Calculated properties

crystal & symmetry & case & functional & remark & result \\
\hline
1T-NbSe2 & P-3m1 & -1.5% biaxial strain in the (0001) plane & r2SCAN+rVV10 & - & density of states within about 0.2 eV of the Fermi level 0.546 states/eV per atom; mean Fermi velocity 5.013 10⁵ m/s; energy relative to the unstrained cell 5.024 meV/atom; mean in-plane stress, positive in tension -2.341 GPa \\
Hf3SnS8 & P-3m1 & +2% biaxial strain in the (0001) plane & SevenNet-l3i5+D3(BJ) (machine-learned potential) & - & energy relative to the unstrained cell 8.429 meV/atom; mean in-plane stress, positive in tension 3.010 GPa \\
monoclinic GST & No. 8 & -2% biaxial strain in the (001) plane & PBEsol & - & energy relative to the unstrained cell 8.420 meV/atom; mean in-plane stress, positive in tension -2.313 GPa \\
high-temperature lanthanum borate & - & +2% uniaxial strain along [001] & PBE & without LO-TO splitting & top optical phonon 1235 cm-1 \\